Computed values

According to optB88-vdW//rev-vdW-DF2, the MoH2* + H* → MoH* + H2* step on the (110) surface of Mo (remark: the same calculation in rev-vdW-DF2 missed its lab check; only an estimate, as no saddle converged) has a barrier height from the separately adsorbed reactants of 1.23 eV.